Calculated properties

SrZrSiO5 (space group C2/c), electrons
functional: r2SCAN + spin-orbit coupling
Seebeck coefficient at 300 K (doping 1e+18 per cm³): -539 μV/K
Seebeck coefficient at 300 K (doping 1e+19 per cm³): -343 μV/K
Seebeck coefficient at 300 K (doping 1e+20 per cm³): -164 μV/K
Seebeck coefficient at 300 K (doping 1e+21 per cm³): -63 μV/K

Ga4SnSb2Se (space group I-42m)
functional: r2SCAN + spin-orbit coupling
remark: The undoped crystal's own electrons and holes change the coefficient by 10 μV/K or more up to 10¹⁹ per cm³ at 600 K and up to 10¹⁹ at 900 K, and the second set's often at heavier doping and lower temperature too. Those values, of which some even have their sign reversed, hang on the gap, and on giving electrons and holes the same relaxation time. r2SCAN usually makes a gap too narrow. HSE06 gives these bands a gap of 0.59 eV
undoped Seebeck coefficient (a, 300 K): -337 μV/K
undoped Seebeck coefficient (a, 600 K): -198 μV/K
undoped Seebeck coefficient (a, 900 K): -153 μV/K
undoped Seebeck coefficient (c, 300 K): -328 μV/K
undoped Seebeck coefficient (c, 600 K): -198 μV/K
undoped Seebeck coefficient (c, 900 K): -146 μV/K

AlZnON (space group Pmc2$_{1}$), T = 600 K
functional: DFT-r2SCAN
lattice thermal conductivity (a): 14 W/(m K)
lattice thermal conductivity (b): 9.2 W/(m K)
lattice thermal conductivity (c): 11 W/(m K)

Ti2Ge3Si (space group C2221), at 300 K
functional: DFT-r2SCAN
frequency below which heat is carried (50%): 62 cm-1
frequency below which heat is carried (90%): 146 cm-1